Computed values

r2SCAN predicts that the neutral polonium vacancy (V_Po) in LiNaPo [P4/nmm, #129] (24 atoms/cell) has an average nearest-neighbor outward relaxation at the defect site of -0.043 angstrom and a maximum host-atom displacement of 0.224 angstrom.
vdW-DF gives Al5Co2 [P63/mmc, #194] (remark: doubtful: it includes the strain energy of another functional's geometry) an enthalpy of formation of -0.4 eV per atom. Experiment gives Al5Co2 (P63/mmc) a formation enthalpy of -70 kcal/mol (298 K).
HSEsol gives the (10-10) face of In5NiY3 [P-62m, #189] (12.8-Å-thick slab) an electronic DOS in a window of about ±0.2 eV centered on the Fermi energy of 0.390 states/eV per atom.
PET-MAD-S 1.6 (machine-learned potential) gives AuCu7In [Imm2, #44] a volume per atom of 13 Å^3/atom.